First-principles data

[r2SCAN meta-GGA] Cu5MnAs (#123), at 20 GPa: lattice constant a = 3.543 Å, lattice constant c = 6.727 Å, density = 8.803 g/cm³, mean distance to the nearest neighbour = 2.411 Å, shortest distance from As to its first shell of neighbours = 2.373 Å, longest distance from As to its first shell of neighbours = 2.373 Å
[r2SCAN meta-GGA] Cu2Y2Li (#127), at 8 GPa: lattice constant a = 7.354 Å, lattice constant c = 3.520 Å, density = 5.440 g/cm³, mean distance to the nearest neighbour = 2.702 Å, shortest distance from Li to its first shell of neighbours = 2.923 Å, longest distance from Li to its first shell of neighbours = 3.520 Å